formula	case	functional	remark	activation barrier relative to the adsorbed state [eV]
bare TiN(100)	reaction [CH3O3S]* + MoO2Cl2 → Cl* + [CH3O3S]MoO2Cl* at a full inhibitor layer of methanesulfonic acid (bound by MeSO3H → CH3SO3* + ½ H2; 5.6 per nm²), 1.78 nm² cell	rev-vdW-DF2//r2SCAN+rVV10	not checked against measurements; from a constrained structure, not a true saddle; its electronic state is in doubt	4.64